We ran r2SCAN on VZnAl2 (I-4m2) and found that its min. optical phonon freq. at Γ (imag. as negative) is 182.3 1/cm.

We ran r2SCAN on sodium metaborate (NaBO₂) (No. 36) (-3% uniaxial strain along [010]) and found that its min. optical phonon freq. at Γ (imag. as negative) is 45.86 1/cm.

We ran rVV10 on Zn₂SCl₂ (No. 164) and found that its min. optical phonon freq. at Γ (imag. as negative) is -34.27 1/cm.

We ran PET-OMat-S (machine-learned potential) on SrPdZn3 (I4mm) and found that its min. optical phonon freq. at Γ (imag. as negative) is 64.89 1/cm.

We ran LDA on SAt (P-1) (on the lattice of SeAt) (remark: doubtful: it relaxed to a cell whose proportions differ from the given one's by over 8%) and found that its min. optical phonon freq. at Γ (imag. as negative) is -26.42 1/cm.

When FeRh (Pmma) is calculated with PBEsol (remark: not the ground state), the min. optical phonon freq. at Γ (imag. as negative) is 111.8 1/cm.

We ran r2SCAN on epsilon-iron monosilicide (No. 198) and found that its min. optical phonon freq. at Γ (imag. as negative) is 231.9 1/cm, its mean phonon thermal conductivity κ_ph at a temperature of 300 K is 27.61 W/m·K and its mean phonon thermal conductivity κ_ph at 300 K, excluding phonon-isotope scattering is 28.41 W/m·K. Measurements on FeSi (P213) find a thermal conductivity of 10.1 W/(m K) (293 K).

When Hf3B4 (Immm) is calculated with r2SCAN, the min. optical phonon freq. at Γ (imag. as negative) is 148.8 1/cm.